* α-aluminium oxide (space group #167), Ar_i: HSE (remark: the carriers may be the host's own; a lower state may be missing; the guest may have taken a host atom's site; the host's gap may be too narrow; this method missed its lab check) (3+/2+) CTL above the VBM 1.45 eV, (3+/2+) CTL below the CBM 6.66 eV, (2+/0) CTL above the VBM 2.56 eV, (2+/0) CTL below the CBM 5.55 eV
* hafnium mononitride (space group #225), titanium diffusing interstitially: PBEsol on r²SCAN geometries (remark: not checked against measurements) migration energy for three-dimensional diffusion 0.68 eV, E_sol of Ti at the highest saddle point (μ_Ti = E_bulk) 9.84 eV
* Al3Pt2 (space group #164), jump of one host Pt atom into a neighboring Pt vacancy, d = 4.21 Å, Δ(x, y, z) = (1, 1, 0) in fractional coordinates: RPBE (remark: not checked against measurements; the jump passes through an intermediate minimum) migration energy E_m 2.63 eV
* alpha-quartz silicon dioxide (space group #154), N_i, charge -2, spin 1/2, about C1 symmetry, nucleus: O with 2 Si at 1.60 Å, 2.87 Å from the atom with the most spin: r²SCAN on HSE06 geometries (remark: this charge is never the stable one; in a test radical the isotropic part was over 25% off the all-electron value) isotropic hyperfine parameter a for ¹⁷O -4.14 MHz, ¹⁷O dipolar hyperfine coupling T (A∥ = a_iso + 2T) -1.43 MHz
* monoclinic HfO2 (space group P21/c), interstitial Mo, charge -3, spin 1/2, about C1 symmetry: HSE (remark: this charge is never the stable one) total spin population on the Hf atoms 0.22 electrons, total spin population on the Mo atoms 0.48 electrons, total spin population on the O atoms 0.29 electrons
* carbon (space group #227), interstitial H at the coherent twin boundary on (111), net charge +1 e: HSE06 on r²SCAN geometries (remark: not checked against measurements) segregation energy at the lowest-energy site in the fault (negative = bound) -0.222 eV
* isolated system of one neutral argon atom and one neutral zirconium atom, lowest-lying state found, unrestricted orbitals: scalar-relativistic r²SCAN number of spin-up minus spin-down electrons with the atoms 0.7 Å apart 2, number of spin-up minus spin-down electrons with the atoms 0.8 Å apart 2, number of spin-up minus spin-down electrons with the atoms 0.9 Å apart 2, number of spin-up minus spin-down electrons with the atoms 1 Å apart 2, number of spin-up minus spin-down electrons with the atoms 1.1 Å apart 4, number of spin-up minus spin-down electrons with the atoms 2.2 Å apart 4
* bare Mo(110), reaction HBpin → B(pin)* + H* (HBpin = pinacolborane), 1.12 nm² cell, gas at 10 Pa: transition-state theory on r²SCAN+rVV10 (remark: this method missed its lab check on sticking probabilities) log10(k_rev/s⁻¹) at 250 °C 10.2, log10 γ (γ = reaction probability per collision) at 250 °C 0.0
* the aqueous equilibrium [MoO2(OH)(H2O)3]⁺ ⇌ [MoO2(OH)2(H2O)] + H2O + H⁺: DLPNO-CCSD(T)/CBS//B3LYP-D4 plus ωB97M-V/SMD solvation with no outer waters and a literature proton hydration energy (remark: the same calculation in ωB97M-V/SMD missed its lab check; the method's mean absolute error on like measurements is 4.4 log units) pK_a at 25 °C -3.1
* NbRuP (space group Pnma), r2SCAN structure, axes b < a < c: HSE06 + Boltzmann transport with a constant mean free path (remark: the same calculation in r2SCAN missed its lab check; so anisotropic that a polycrystal's value can lie far from the mean) weak-field ordinary Hall coefficient at 295 K with the magnetic field along the a axis 7.84 ×10⁻¹⁰ m³/C, low-field ordinary Hall constant at 295 K for a field applied along the b direction (positive if hole-like) -4.30 ×10⁻¹⁰ m³/C, R_H (ordinary, B → 0, B ∥ c, T = 295 K, negative if electron-like) -9.85 ×10⁻¹⁰ m³/C, 295 K ordinary Hall coeff. (low field, avg. over directions, − for electrons, + for holes) -2.10 ×10⁻¹⁰ m³/C
* Br-covered Cu(110) at a coverage of 11.2 Br atoms/nm², starting from the clean surface, reaction 1/2 Br2(g) → Br(surface), simulation cell with a 0.72 nm² cross-section parallel to the surface: r²SCAN+rVV10 (remark: this method missed its lab check; a rebuilt layer, which a real surface needn't reach) mean reaction energy between zero coverage and this coverage -1.76 eV, mean reaction energy between 8.4 nm⁻² and this coverage -0.68 eV
* a-GaZnO (Ga:Zn = 1:1), Zn atom (bonded to 3 O; to 4 O without the defect; 2.58 Å from the defect) at an O vacancy holding two H (charge +2; as one H on metal and a hydroxyl; the missing O was bonded to 2 Ga and 2 Zn; nearest metals Ga at 1.8 Å, Zn at 2.6 Å, Zn at 2.9 Å, Ga at 3.0 Å and Zn at 3.1 Å): r²SCAN (remark: not checked against measurements; a learned potential made the glass; without the cell's charged background, about 0.2 eV higher per unit of positive charge; with the core hole its sign may differ) Zn 1s BE shift (initial state only) vs. mean Zn BE of the defect-free film 0.81 eV, Zn 1s BE shift (initial state only, same atom, defective minus pristine) 0.42 eV
* low-density amorphous InGaZnO4 (5.24 g/cm³), O atom (bonded to 2 In and 1 Ga; 3.32 Å from the defect) at an O vacancy holding two H (charge +2; as one H on metal and a hydroxyl; the missing O was bonded to 2 In and 2 Zn; nearest metals Zn at 1.9 Å, Zn at 2.0 Å, In at 2.3 Å, In at 2.7 Å and Ga at 3.5 Å): r²SCAN (remark: such values missed their lab check; a learned potential made the glass) ¹⁷O quadrupolar coupling constant C_Q 4.76 MHz, η (EFG) 0.25
* gas-phase dissociative ionization e⁻ + PH(OMe) → P(OMe) + H⁺ + 2 e⁻: CCSD(T)//ωB97X-D3(BJ) (remark: not checked against measurements) reaction threshold energy from thermochemistry at 0 K 16.71 eV
* β-Si3N4(0001) with 6.0 × 10¹⁴ NH2/cm² and 6.0 × 10¹⁴ NH/cm², etch step (*N)2(*NH)Si(OCH3) + HF(g) → (*N)2(*NH)SiF + CH3OH(g) (HF replacing OCH3), computational cell spanning 1.50 nm² in the surface plane: transition-state theory on HSE06-D3(BJ)//r²SCAN+rVV10 with a CCSD(T) cluster correction (remark: r2SCAN+rVV10 missed its lab check on barriers) log10 reaction rate (s⁻¹ per free site, from gas, 1 Torr, 25 °C) -23.4, log10 reaction rate (s⁻¹ per free site, from gas, 1 Torr, 250 °C) -12.3, log10 reaction rate (s⁻¹ per free site, from gas, 1 Torr, 600 °C) -6.4, log₁₀[k(25 °C)/s⁻¹] for reaction from the adsorbed complex -22.6, log₁₀[k(250 °C)/s⁻¹] for reaction from the adsorbed complex -7.5, log₁₀[k(600 °C)/s⁻¹] for reaction from the adsorbed complex 0.5
* gas-phase dissociative ionization e⁻ + CH2tBu → Me2C=CH2 + CH3⁺ + 2 e⁻, parent molecule: neopentyl radical: ωB97M-V//ωB97X-D3(BJ) (remark: not checked against measurements) reaction threshold energy from thermochemistry at 0 K 10.57 eV
* gaseous SH⁺, triplet, cation of: sulfanyl radical: ωB97X-D3(BJ) distance between S and H 1.365 angstrom
* the reaction TaH2(Cp)* → TaH(Cp)* + H* on N-terminated ε-TaN(10-11): harmonic transition-state theory on rev-vdW-DF2 (remark: this method missed its lab check on barriers; the barrier may be too low, as DFT didn't follow the whole path) 200 °C forward rate constant, log10(k/s⁻¹) 7.4, 300 °C forward rate constant, log10(k/s⁻¹) 8.5, 400 °C forward rate constant, log10(k/s⁻¹) 9.2, log10 of the site-normalized backward rate constant in s⁻¹ at unit coverages, 300 °C 7.9
* Pca2_1 ZrO2:Mo with 12.5% Mo and 6.25% charge-compensating vacancies, both on the cation sublattice, σ = 0, one Zr26Mo4O64 SQS supercell, coherent polarization reversal with polar/spacer layer exchange: r²SCAN+rVV10 (remark: this method missed its lab check; real films switch at far lower fields) ideal coercive field from the steepest point of the switching energy profile, forward 9.6 MV/cm, E_c,int from the path's maximum slope, backward direction 7.0 MV/cm
* SiO2 layer on Si0.75Ge0.25(001) strained to match silicon in-plane, Si dangling bond (backed by two Si and one Ge, a model of the Pb1 centre) near the interface, 1.0 Å into the Si0.75Ge0.25 from interface 1, total charge 0, reaction: Si-H + H2O → Si-OH + H2: r²SCAN (remark: one path at one site in one model; the products have a lower arrangement; only H's modes are counted; not checked against measurements) ZPE correction to E_a,fwd with ordinary hydrogen (protium) -0.141 eV, ZPE(TS) − ZPE(initial state), D isotope -0.100 eV, zero-point contribution to the barrier of the back reaction with hydrogen -0.034 eV, zero-point energy correction to the reverse barrier for deuterium -0.024 eV, change in reaction energy due to zero-point energy, for hydrogen -0.107 eV, ZPE(final state) − ZPE(initial state), D isotope -0.076 eV
* the aqueous oxidation of the Ge-S bond of GeH2(OH)-SGeH3 (a cluster model of GeS2) by Br2, 3 further explicit waters, etchant at 1 mol/L, multistep oxidation: ωB97M-V/C-PCM//B3LYP-D4 (remark: this method missed its lab check; no saddle was found, so a constrained structure stands in for it; in ωB97M-V/SMD it lies below a neighboring minimum, so is no barrier from that side) G_rel of the 1st TS (forming S–Br bond, 25 °C, zero at separated reactants) 31.4 kJ/mol, Gibbs energy of the fourth transition state relative to the separated reactants (Br-Br breaks, 25 °C) -20.0 kJ/mol
* Zn-W co-doped wurtzite AlN with 25% Zn and 8.33% W on the cation sites, 0 GPa, Al32Zn12W4N48 quasirandom supercell, single configuration, one polar domain: r²SCAN+rVV10 (remark: this method missed its lab check; the gap is narrow, which makes responses unsure) piezoelectric tensor component d33 5.9 pm/V, piezoelectric tensor component d31 -2.3 pm/V, piezoelectric tensor component d15 -3.0 pm/V, effective piezoelectric coefficient d33,f of a clamped film along c 4.35 pm/V
* gas-phase reaction Bi(SiMe3)Cl2 → BiCl2 + SiMe3: PBE0-D3(BJ) (remark: not checked against measurements) enthalpy of bond dissociation at 298 K 223.1 kJ/mol, molar reaction entropy Δ_rS_m at 298 K and 1 bar 174 J/(mol K)
* Σ43 (335)[1-10] symmetric tilt grain boundary in bcc Ta: r²SCAN (remark: not checked against measurements; a lower structure may exist; may depend on the cell's size) separation work 4.96 J/m^2